DFT results

Compound & Space group & Case & Theory & Result \\
\hline
Ba2SnSbO6 & Fm-3m & - & r2SCAN & calculated band gap including spin-orbit coupling 0.00 eV \\
K3Np2PuTe6 & No. 12 & - & r2SCAN+rVV10 & width of the fully spin-polarized energy window below the VBM 0.85 eV; opposite-spin conduction band edge above the CBM 0.87 eV \\
Ag2Pt(NH3)4(C2O4)2 & No. 14 & - & r2SCAN+rVV10 & minimum N–H interatomic distance 1.01 Å; minimum C–O interatomic distance 1.23 Å; minimum Pt–O interatomic distance 2.01 Å; minimum Ag–N interatomic distance 2.12 Å \\
K2TcBrCl5 & I4mm & - & HSE06 & calculated Eg 3.08 eV \\
CoHfInTi & No. 99 & - & r2SCAN & shear modulus 50.3 GPa; Young modulus 133 GPa; Poisson's ratio σ 0.32; calculated density 9.51 g cm⁻³; modulus of hydrostatic compression 123 GPa; AU 1.3 \\
C4H7N2O3PZn & No. 19 & - & r2SCAN+SOC & spin-splitting energy ΔE (VB) 0.00 meV; conduction-band spin splitting Δc 0.00 meV \\
anti-CdI2-type Ti2O & P-3m1 & - & r2SCAN & bulk modulus 198 GPa \\
BaLaCu2Si2 & P-3m1 & - & r2SCAN & heat of formation -0.50 eV per atom \\
Bi2TeSeI2 & Pm & - & r2SCAN+rVV10 & in-plane electron mass 0.21 m_e; electron density-of-states effective mass 0.33 m_e; effective density of states in the conduction band at room temperature 4.9e+18 cm^-3; spacing of the two lowest CBs 0.53 eV; hole eff. mass 1.4 m_e; hole eff. mass (in-plane) 1.2 m_e \\
Ca2AgGaF8 & Cmmm & - & r2SCAN & second-order elastic constant C11 140 GPa; second-order elastic constant C12 15.8 GPa; second-order elastic constant C13 66.7 GPa; second-order elastic constant C22 158 GPa; second-order elastic constant C23 41.3 GPa; second-order elastic constant C33 125 GPa \\
YbMn2Ge2 & I4/mmm & - & r2SCAN & ħω_p (intraband, unscreened) 1.73 eV; ħω of the lowest plasmon 15.75 eV; solar absorptance αs (opaque) 54 %; visible transmittance T_vis at a film thickness of 10 nm 20 %; spectral width of the indefinite-permittivity range 0.00 eV; average interband ε₂ between 800 and 2500 nm 17 \\
Zn17Ga2 & R-3m & - & r2SCAN & zinc 3d occupation number per atom 10; mean energy of the filled zinc 3d states measured from the Fermi level -7.90 eV; gallium 4s occupation number per atom 1.9; mean energy of the filled gallium 4s states measured from the Fermi level -5.30 eV; gallium 4p occupation number per atom 2.7; mean energy of the filled gallium 4p states measured from the Fermi level -3.45 eV \\
Au2Ga2SrY & No. 164 & - & r2SCAN & spectral width of the indefinite-permittivity range 0.00 eV; average interband ε₂ between 800 and 2500 nm 16 \\
B6GdH24K3 & No. 14 & - & r2SCAN & effective mass of holes at 13° to the ab-plane normal 3.1 m_e; hole effective mass along b 5.8 m_e; m* of holes at 13° from the a-axis 6.3 m_e \\
Sc3P2 & Pnma & - & r2SCAN & bulk modulus 100 GPa \\
GaPo2Rb & No. 140 & - & r2SCAN+rVV10 & calculated lowest direct energy gap with spin–orbit effects 0.98 eV \\
As4In2MgSn & No. 121 & - & r2SCAN+rVV10 & Pugh's ratio B/G 2.18; longitudinal wave velocity 4.29 km/s; transverse elastic wave velocity vt 2.29 km/s; average sound velocity 2.56 km/s; Debye temperature (ΘD) 252 K; theoretical minimum κL 0.54 W/m·K \\
B4O7Yb & No. 31 & - & r2SCAN & heat of formation -2.76 eV per atom \\
Ag2AlS4Sb & No. 1 & - & r2SCAN & heat of formation -0.50 eV per atom \\
F5SbSr & No. 57 & 121Sb Mössbauer spectrum & r2SCAN & Sb isomer shift δ (vs. InSb) -6.27 mm/s; Mössbauer quadrupole coupling of antimony 13.94 mm/s; antimony electric field gradient (Vzz) -31.8 ×10²¹ V/m²; EFG asymmetry parameter η at the Sb site 0.21 \\
Ni3Y2 & No. 43 & - & r2SCAN & spectral width of the indefinite-permittivity range 0.00 eV; average interband ε₂ between 800 and 2500 nm 44 \\
Cl6Li2U & No. 162 & - & r2SCAN+U & valence band effective density of states Nv at room temperature 3.4e+20 cm^-3; ΔE to next VB (same spin) 0.01 eV; energy offset to the valence-band maximum of the other spin channel 1.20 eV \\
Ca2S3Sc & No. 164 & - & r2SCAN & average volume per atom 20.9 Å3/atom \\
Br6Cl2FeLi6 & No. 139 & - & r2SCAN+U & minimum Fe–Br interatomic distance 2.63 Å; minimum Li–Br interatomic distance 2.69 Å; minimum Li–Cl interatomic distance 2.69 Å \\